Neutral O at an interstitial site ($\mathrm{O_{i}}$) in Nb$_{2}$PtSi$_{2}$ in C2/m (30-atom cell, chemical potentials of the pure elements) was studied in r2SCAN, where its E$_{form}$ equals -1.6 eV.